crystal; symmetry; case; theory; remark; result
α-Al2O3; R-3c; P on Al's site, net spin 1 μB at charge +1 and 0 μB at charge 0; HSE06 + one-dimensional multiphonon theory; "one charge is never the lowest (negative U); such values missed their lab check badly, and real capture can be far faster"; "σp (direct multiphonon, 300 K, q = 0) 1.9e-23 cm²; σp (direct multiphonon, 150 K, q = 0) 1e-23 cm²; σp (direct multiphonon, 450 K, q = 0) 9e-23 cm²; nonradiative hole capture coefficient at 300 K, direct multiphonon emission, for a centre initially in charge state 0 1.5e-16 cm³/s; activation energy of the hole capture cross section near 300 K for charge state 0 0.07 eV"
CCHCCHO on the (10-11) surface of ruthenium; -; -; RPBE//rev-vdW-DF2; the same calculation in rev-vdW-DF2 missed its lab check; ΔE_form with CH4, H2O and H2 gases as the energy reference 5.26 eV
α-cristobalite SiO2(101) with 4.9 NH2 per nm²; -; "band of the wag of NH2 bonded to Hf and Si (the higher in wavenumber of 2 such; one mode per cell) at the reacting site after the step N-H* + HfCl4 → N-HfCl3* + HCl, 1.6 nm² cell"; r²SCAN+rVV10; "not checked against measurements; one of several forms of this termination; the product may have lower forms"; infrared intensity I⊥ (per cell, field perpendicular to the surface plane) 43 km/mol
InGaZnO4 in a low-density amorphous state at 5.24 g/cm³; -; O atom (bonded to 1 In, 1 Ga and 1 Zn at 1.81 to 2.09 Å), defect-free quenched configuration #7; LAK on r²SCAN geometries; "such values missed their lab check; a learned potential made the glass"; ¹⁷O QCC (C_Q) 4.61 MHz
detachment of acac from SiH3 in SiH3OC(CH3)(CHC(CH3)(O))* on Mo(110), with both fragments remaining adsorbed; -; acac: acetylacetonate; r²SCAN+rVV10//rev-vdW-DF2; "the same calculation in rev-vdW-DF2 missed its lab check; a lower, chelated state may have been missed; it probably has a faster way to split"; activation energy from the adsorbed reactant 0.22 eV
silicon at a Σ3 (112)[1-10] symmetrical tilt grain boundary in face-centered cubic rhodium; -; substitutional solute on the Rh site, 1.41 atoms nm⁻²; r²SCAN + Landauer transport; "this method missed its lab check on pure metals' clean boundaries; may not be converged"; "excess specific resistance relative to the clean boundary 0.062 fΩ m²; area-specific resistance 0.430 fΩ m²; average electron reflection coefficient 49.9 %; area-normalized Landauer conductance 1.160 ×10¹⁵ S/m²"
TiN (100), bare; -; inhibitor layer of trichloro(propyl)silane (bound by Si(nPr)Cl3 → SiC3H7Cl2* + Cl*), in-plane cell area 1.78 nm²; rev-vdW-DF2//r²SCAN+rVV10; "r2SCAN+rVV10 missed its lab check on layers' densities and losses; its electronic state is in doubt"; maximum coverage before sites run out or added molecules gain over 0.6 eV less than the first 1.7 molecules per nm²
amorphous indium-gallium oxide (2:1 In:Ga); -; O atom (bonded to 3 In and 1 Ga at 1.83 to 2.45 Å), defect-free quenched configuration #1; HSE06 on r²SCAN geometries; "such values missed their lab check; a learned potential made the glass"; ¹⁷O QCC (C_Q) 3.12 MHz
adsorbed WF6 on 4H-SiC(0001):H with every surface Si site bearing one H; -; molecular adsorption, coverage 1.02 nm⁻²; r²SCAN+rVV10; -; "minimum nonbonded W(ads)···H(surf) distance 3.70 Å; largest change in d(W–F) from the free to the adsorbed molecule 0.001 Å"
vacuum-separated HfO2 (-111) slab containing 8 cation layers and constructed from the monoclinic structure (space group P21/c); -; F substituted for O at 2 F per O, 4 O replaced per 44 Å² on each face; r²SCAN+rVV10; not checked against measurements; "avg. cation Bader charge, cation layer no. 1 from surface, avg. of both faces 2.73 e; avg. cation Bader charge, cation layer no. 2 from surface, avg. of both faces 2.66 e; avg. cation Bader charge, cation layer no. 3 from surface, avg. of both faces 2.66 e; avg. cation Bader charge, cation layer no. 4 from surface, avg. of both faces 2.66 e"
dissociative electron attachment to gas-phase PtOBr2 yielding PtOBr⁻ + Br; -; -; CCSD(T)//ωB97X-D3(BJ); "not checked against measurements; a ground state's spin is unsure"; thermodynamic energy threshold E_thr at 0 K -1.92 eV
Cu; Fm-3m; substitutional lithium impurity; RPBE; the same calculation in PBEsol missed its lab check; "Ω_rel 0.6 Å³; rate of change of formation energy with (111) in-plane biaxial tensile strain -7 meV/%; ∂E_form/∂ε for [100] uniaxial loading with free lateral relaxation, tensile strain positive -1 meV/%"
Si; Fd-3m; stretched along [210], otherwise unconstrained; RPBE; not checked against measurements; nominal tensile strain at the stress maximum 22.5 %
NiSi; Pnma; free-standing 1.84 nm thick (010) film, slab of 11 atomic layers, ordered F adlayer (3.5 atoms/nm²) on the top surface; PBEsol on rescaled r²SCAN geometries; not checked against measurements; E_ads per F atom (vs. ½ F2, negative = exothermic, ZPE excluded) -4.22 eV
decomposition of chemisorbed or physisorbed CH3CHCH to surface-bound CH3CCH and H on Al/Sc-terminated Al3Sc(111); -; -; harmonic transition-state theory on r²SCAN+rVV10//rev-vdW-DF2; the same calculation in rev-vdW-DF2 missed its lab check on barriers; "log10 kf(200 °C) in s⁻¹ 8.6; log10 kf(300 °C) in s⁻¹ 9.2; log10 kf(400 °C) in s⁻¹ 9.6; common logarithm of the rate constant of the back reaction in s⁻¹ per site, at 300 °C and unit coverages 5.8"
P21/c-Hf0.5Zr0.5O2; -; epitaxially strained to the (001) plane of the polar phase at 0% biaxial strain, in its own lowest-energy orientation, single Hf16Zr16O64 SQS; r²SCAN; not checked against measurements; "shortest edge length of the pseudo-cubic unit cell 5.051 Å; length of the middle pseudocubic axis 5.267 Å; longest edge of the pseudocubic cell 5.294 Å"
free pair of neutral chlorine and rhenium atoms; -; lowest electronic state found, relative to the separated-atom limit; scalar-relativistic LDA; not checked against measurements; "pair interaction energy at an interatomic distance of 0.7 Å 560.0 eV; pair interaction energy at an interatomic distance of 0.8 Å 338.6 eV; pair interaction energy at an interatomic distance of 0.9 Å 206.4 eV"
β-N4Si3; P63/m; phosphorus-for-nitrogen substitution, charge +1, spin 1/2, on the N site with 3 Si at a mean 1.73 Å, about C3h symmetry, nucleus: Si with 3 N at 1.70 to 1.71 Å and 1 P at 2.12 Å, 2.12 Å from the atom with the most spin, mean of 3 alike; HSE06; "this charge is never the stable one; the isotropic part lacks core polarization"; "A_iso(²⁹Si) 20.6 MHz; ²⁹Si dipolar hyperfine coupling T (A∥ = a_iso + 2T) 1.13 MHz"
bare RuAl(110); -; "Cl atom (in Cl3Hf; bonded to Hf; Cl-Hf 2.33 Å) of reacted HfCl4 (split into Cl3Hf (on Al and Ru) and Cl (on Al and Ru)), coverage 1.00 per nm²"; r²SCAN ΔSCF on r²SCAN+rVV10 geometries; "its lab check passed, but had no case like this; other products may be lower"; Cl 2p3/2 BE (vs. EF, one-point calibration to experiment) 198.50 eV
Tl-substituted Si (Fd-3m, dopant site fraction 3.12%, dopant density 1.5×10²¹ cm⁻³); -; neutral dopants on a regular lattice, r2SCAN cell of the dopant-free crystal, SOC off; r²SCAN; "not checked against measurements; the mass is rough, as the band is strongly mixed"; folding-corrected band slope dE/dk at the Fermi surface relative to the undoped band's 1
free pair of neutral zinc and lanthanum atoms; -; lowest electronic state found, interaction energy divided by the bare nuclear Coulomb repulsion; scalar-relativistic r²SCAN; "not checked against measurements; r2SCAN's free La atom has a configuration that isn't the lowest in CCSD(T)"; "φ(r = 1 Å) 0.00691; φ(r = 1.1 Å) 0.00489; φ(r = 1.2 Å) 0.00353; φ(r = 1.3 Å) 0.00257; φ(r = 1.4 Å) 0.00187; φ(r = 1.5 Å) 0.00136"
Sc-doped wurtzite GaN with Sc on 50% of cation sites; -; cell and ions relaxed to zero stress, one Ga24Sc24N48 SQS cell, single ferroelectric domain; r²SCAN+rVV10; not checked against measurements; "piezoelectric constant e33 2.75 C/m2; piezoelectric constant e31 -0.62 C/m2; piezoelectric constant e15 -0.19 C/m2; effective piezoelectric stress coefficient e31,f of a clamped film -3.03 C/m2"
amorphous 1:2:1 indium-gallium-zinc oxide; -; "O atom (bonded to 2 Ga and 1 Zn; to 2 Ga and 2 Zn without the defect; 3.64 Å from the defect) at an O vacancy holding two H (charge 0; as two H on metals; the missing O was bonded to 1 In, 2 Ga and 1 Zn; nearest metals Ga at 1.8 Å, Ga at 2.1 Å, In at 2.1 Å, Zn at 2.6 Å and Zn at 3.6 Å)"; LAK on r²SCAN geometries; "such values missed their lab check; a learned potential made the glass"; ¹⁷O QCC (C_Q) 3.49 MHz